Simulation summary

Crystal; Symmetry; Theory; Remark; Largest spin moment on one atom [μB]
Ti3CrN4; Cmmm, #65; HSE06; doubtful; 2.620